DFT results

Compound; Symmetry; Method; Result
CoNi2; Pm; DFT (r2SCAN); "plasma frequency ω_p 6.40 eV; RMS Fermi velocity 3.83 ×10⁵ m/s; bulk resistivity × electron mean free path 6.87 ×10⁻¹⁶ Ω m²; smallest principal plasma frequency 5.79 eV; maximum plasma energy ħω_p 7.25 eV; resistivity–mean free path product along the best axis 4.93 ×10⁻¹⁶ Ω m²"
C18H12BeN2O2S2; Aea2; r2SCAN+rVV10 shifted to the HSE06 gap; "refractive index for 589 nm light polarised parallel to the a-axis 2.02; RI at 589 nm (along b) 2.16; n (E ∥ c, λ = 589 nm) 1.94"
MgTi2O4; P1; r2SCAN+U; "single-crystal elastic constant C24 8.6 GPa; single-crystal elastic constant C25 2.4 GPa; single-crystal elastic constant C26 -0.8 GPa; single-crystal elastic constant C34 1.4 GPa; single-crystal elastic constant C35 -3.4 GPa; single-crystal elastic constant C36 5.6 GPa"
TiNiGa; P-6m2; DFT (r2SCAN); "imaginary dielectric function ε_2 (interband only) at 3 eV 14; imaginary dielectric function ε_2 (interband only) at 5 eV 9.6"